Simulation summary

r2SCAN gives S4 Y3 (space group I4/mmm, no. 139) a bulk modulus of 79 GPa.
r2SCAN gives Bi2 O10 Se3 (space group C2/c, no. 15) a density of 6.00 g/cm³, an energy above competing phases of -21 meV/atom and a cohesive energy of 3.69 eV/atom.
r2SCAN predicts that Bi1 Li7 Se2 (space group C2/m, no. 12) has an energy of formation of -1.1 eV/atom.
HSE06 predicts that Mo2 O8 Si1 (space group C222<sub>1</sub>, no. 20) has a computed band gap of 2.4 eV.
r2SCAN gives Al1 Li1 Mg2 N4 Sr2 (space group P1, no. 1) a bulk modulus of 100 GPa.
r2SCAN+U gives Ca3 Mn8 O16 Sr1 (space group Pmn2<sub>1</sub>, no. 31) a volume of 11 Å³/atom.
r2SCAN predicts that Ga3Al4SbAs4P2 (space group Imm2) has an energy of formation of -0.5 eV/atom.
G₀W₀@r2SCAN gives Bi1 Ca2 Cs2 Sb1 (space group P4mm, no. 99) (start: r²SCAN) a least direct gap by G0W0 from r2SCAN of 2.53 eV and an excess of the least direct gap over the band gap by G0W0 from r2SCAN of 0.09 eV.